Crystal, Space group, Theory, Remark, Result
InSb2S4F, "C2/m, no. 12", HSE06 hybrid DFT, -, computed band-gap energy 1.89 eV
CsTbSiS4, "P212121, no. 19", HSE06 hybrid DFT, 4f levels left out, computed band-gap energy 3.90 eV
NbMo2Cr intermetallic, "F-43m, no. 216", r2SCAN meta-GGA, -, real part of the dielectric function at 633 nm -3.8; ε2 at 633 nm 33
Ti2TaIn intermetallic, "P4/mmm, no. 123", r2SCAN meta-GGA, -, small-sphere absorption in water over the 400–700 nm range 13 μm²/μm³; small-sphere absorption in water over the 700–1350 nm range 5.1 μm²/μm³
HfTi4Os intermetallic, "C2/m, no. 12", r2SCAN meta-GGA, -, reflectance at 450 nm 55 %; reflectance at 550 nm 53 %; reflectance at 633 nm 51 %; reflectance at 650 nm 51 %
Ti2RhPd5 intermetallic, "Pbam, no. 55", r2SCAN meta-GGA, -, ρλ along the worst axis 21.2 ×10⁻¹⁶ Ω m²
ytterbium niobium oxide (YbNbO4), "C2/c, no. 15", r2SCAN meta-GGA, -, number of electrons in occupied 2p states per O atom 4.8; occupied O 2p band center relative to the valence band maximum -2.55 eV
rubidium potassium sodium bromide (Rb3KNa2Br6), "C2/m, no. 12", r²SCAN+rVV10, -, "n-type DOS effective mass 0.37 m₀; CB effective density of states at 300 K 5.6e+18 cm^-3; ΔE to next CB 1.31 eV; hole eff. mass 3.9 m₀; m*_DOS,h 4.7 m₀; effective density of states in the valence band at 300 K 2.5e+20 cm^-3"
Ca2Pd3CuAl4 intermetallic, "P-4m2, no. 115", r2SCAN meta-GGA, -, cell volume per atom 18.7 Å³/atom
BaCoAl6 intermetallic, "P4/mmm, no. 123", r2SCAN meta-GGA, -, ⟨ε2^inter⟩ (800–2500 nm) 32
Sr2Pt3AuBi4 intermetallic, "P-4m2, no. 115", r²SCAN+rVV10, -, CIE 1976 lightness 76; redness (a*) 4; CIELAB yellow-blue coordinate b* 8; chroma (C*ab) 9
Ga2GeS, "I-42d, no. 122", r2SCAN meta-GGA, -, mean net atomic charge of Ga from Bader analysis 0.69 e; mean net atomic charge of Ge from Bader analysis -0.42 e; mean net atomic charge of S from Bader analysis -0.97 e
Zr2InN, Cmcm, r2SCAN meta-GGA, -, real part of the dielectric function at 633 nm 1.2; ε2 at 633 nm 16
ZrV6Ga6 intermetallic, "Immm, no. 71", r2SCAN meta-GGA, "metallic, and in good metals electrons carry most of the heat", Pugh's ductility index (B/G) 1.70; longitudinal acoustic velocity 5.54 km/s; shear sound velocity 3.18 km/s; average sound speed v_avg 3.53 km/s; θD 421 K; minimal lattice thermal conductivity (k_min) 1.1 W/(m·K)
La5CuIn4 intermetallic, "P4/mmm, no. 123", r2SCAN meta-GGA, -, Js 0.012 T; spin polarisation at the Fermi level 5 %
TiMnRh6 intermetallic, "P4/mmm, no. 123", r2SCAN meta-GGA, -, nearest-neighbour Rh–Rh distance 2.69 Å; first-neighbor distance r(Mn–Rh) 2.70 Å; first-neighbor distance r(Ti–Rh) 2.70 Å